Computed values

Na3S2Se2V (Cmm2)
functional: DFT (PBEsol)
direction-averaged optical dielectric constant: 2.532
direction-averaged n(0): 1.591

BaMoO8SrW (I-4)
functional: HSE06 hybrid DFT
lowest zone-center optical phonon frequency (negative if imaginary): 79.71 cm⁻¹

Ga2LiRbS4 (I-4)
functional: DFT (PBEsol)
atomic volume: 23 Å^3/atom

CaCd2Te5Zn2 (R3m), -0.75% uniaxial strain along [0001]
functional: r2SCAN+rVV10
calculated direct gap E_g,dir: 1.188 eV